At the r²SCAN level, Zr4CoGe (P4/mcc) shows a Curie temperature T<sub>C</sub> of 32 K, a magnetic transition temperature from mean-field theory (MFT) of 35 K, a Weiss constant θ of 35 K and a magnon bandwidth of 71 meV.